At the HSE level, Lu substitutional at the Mo site of freestanding single-layer 2H-MoS2 (remark: a further charge may be stable) shows a highest stable charge of 0.00 e and a lowest stable charge of -2 e.
At the optB88-vdW//rev-vdW-DF2 level, the reaction Cu(hfac)2* → Cu(hfac)* + hfac* on Al-terminated θ-CuAl2(001) precovered with 10.9 H per nm² (1.83 nm² cell, hfac: hexafluoroacetylacetonate) (remark: the same calculation in rev-vdW-DF2 missed its lab check on clean surfaces' barriers; the surface itself rearranges; the layer rearranges into a higher form than its reference, and a lower one may exist; it may split as it lands; the saddle has no imaginary mode on a rigid slab) shows an activation barrier from the adsorbed reactant of 0.06 eV.
At the HSE06 on r²SCAN geometries level, an O atom (bonded to 3 In and 1 Ga; 2.85 Å from the defect) at an O vacancy (charge +2; the missing O was bonded to 4 In; nearest metals In at 2.5 Å, In at 2.6 Å, In at 2.7 Å, In at 2.8 Å and Ga at 2.9 Å) in a-In-Ga-O (cation ratio In:Ga = 3:1) (remark: such values missed their lab check; a learned potential made the glass; the sign means little, as η is near 1) shows a quadrupole coupling C_Q of ¹⁷O of 3.01 MHz.
At the rev-vdW-DF2 on r²SCAN+rVV10 geometries level, Ta single atom on pristine 1T-phase SnS2 monolayer, free-standing (remark: the same calculation in r2SCAN+rVV10 missed its lab check; a lower state that displaces an atom of the sheet isn't counted) shows a binding energy (at its deepest site, against the free atom, positive if bound) of 7.42 eV.